Calculated properties

gaseous SeCl(OtBu)⁻, doublet, anion of: (tert-butoxo)chloroselenium
functional: ωB97X-D3(BJ)
Se-Cl distance: 2.636 Å
Se-O distance: 1.871 Å
Cl-Se-O angle: 161 degrees